{"compound": "MgCdGe", "space_group": "F-43m", "method": "r2SCAN meta-GGA", "crystallographic density Dx [g/cm^3]": 5.267, "⟨dNN⟩ [Å]": 2.778, "average distance from Mg to its 4 nearest neighbors [Å]": 2.778, "average distance from Cd to its 4 nearest neighbors [Å]": 2.778}
{"compound": "TaNbP₄", "space_group": "P1̄", "method": "r2SCAN meta-GGA", "crystallographic density Dx [g/cm^3]": 6.883, "⟨dNN⟩ [Å]": 2.454, "a-axis lattice constant [Å]": 4.726, "b [Å]": 6.586, "c lattice constant [Å]": 6.822, "average distance from Nb to its 11 nearest neighbors [Å]": 2.761}
{"compound": "NbV2S6", "space_group": "Cm", "method": "r2SCAN+D3(BJ)", "crystallographic density Dx [g/cm^3]": 3.921, "⟨dNN⟩ [Å]": 2.383, "a-axis lattice constant [Å]": 5.603, "b [Å]": 9.704, "c lattice constant [Å]": 6.311, "lattice angle β of the conventional cell [deg]": 107.1}
{"compound": "Sr₄NiPd₃In₄", "space_group": "Pm", "method": "r2SCAN meta-GGA", "crystallographic density Dx [g/cm^3]": 6.695, "⟨dNN⟩ [Å]": 2.913, "a-axis lattice constant [Å]": 7.592, "b [Å]": 4.562, "c lattice constant [Å]": 8.505, "lattice angle β of the conventional cell [deg]": 90.33}
{"compound": "BaCaZnNSb", "space_group": "P2₁/m", "method": "HSE06 hybrid DFT", "crystallographic density Dx [g/cm^3]": 4.964, "⟨dNN⟩ [Å]": 2.314, "a-axis lattice constant [Å]": 7.162, "b [Å]": 4.207, "c lattice constant [Å]": 8.825, "lattice angle β of the conventional cell [deg]": 107.8}
{"compound": "Fe3Ni5", "space_group": "Cmmm", "method": "r2SCAN meta-GGA", "crystallographic density Dx [g/cm^3]": 8.688, "⟨dNN⟩ [Å]": 2.483, "a-axis lattice constant [Å]": 7.067, "b [Å]": 7.108, "c lattice constant [Å]": 3.508, "average distance from Fe to its 12 nearest neighbors [Å]": 2.500}
{"compound": "Y₈CoAgAu", "space_group": "Cm", "method": "r2SCAN meta-GGA", "crystallographic density Dx [g/cm^3]": 6.098, "⟨dNN⟩ [Å]": 2.865, "a-axis lattice constant [Å]": 17.45, "b [Å]": 5.190, "c lattice constant [Å]": 6.766, "lattice angle β of the conventional cell [deg]": 107.2}
{"compound": "CaMgAgInSe4", "space_group": "I-4", "method": "HSE06 hybrid DFT", "crystallographic density Dx [g/cm^3]": 4.253, "⟨dNN⟩ [Å]": 2.625, "a-axis lattice constant [Å]": 6.308, "c lattice constant [Å]": 11.83, "average distance from Mg to its 4 nearest neighbors [Å]": 2.570, "average distance from Ca to its 4 nearest neighbors [Å]": 2.835}
{"compound": "Lu4SiCCl4", "space_group": "P2/m", "method": "rev-vdW-DF2", "crystallographic density Dx [g/cm^3]": 6.624, "⟨dNN⟩ [Å]": 2.600, "a-axis lattice constant [Å]": 6.636, "b [Å]": 3.650, "c lattice constant [Å]": 9.420, "lattice angle β of the conventional cell [deg]": 104.3}
{"compound": "Al₂SnI₄Br₂", "space_group": "P1", "method": "HSE06+D3", "crystallographic density Dx [g/cm^3]": 3.791, "⟨dNN⟩ [Å]": 2.539, "a-axis lattice constant [Å]": 7.211, "b [Å]": 7.222, "c lattice constant [Å]": 8.909, "⟨dNN⟩ for I [Å]": 2.620}
{"compound": "Al₃InPAsSb₂", "space_group": "Amm2", "method": "r2SCAN meta-GGA", "crystallographic density Dx [g/cm^3]": 4.246, "⟨dNN⟩ [Å]": 2.533, "a-axis lattice constant [Å]": 4.233, "b [Å]": 8.420, "c lattice constant [Å]": 11.96, "average distance from Al to its 4 nearest neighbors [Å]": 2.563}
{"compound": "Ir2AlGaO8", "space_group": "Imm2", "method": "r2SCAN meta-GGA", "crystallographic density Dx [g/cm^3]": 8.431, "⟨dNN⟩ [Å]": 1.898, "a-axis lattice constant [Å]": 6.296, "b [Å]": 6.297, "c lattice constant [Å]": 6.053, "average distance from Ga to its 6 nearest neighbors [Å]": 1.960}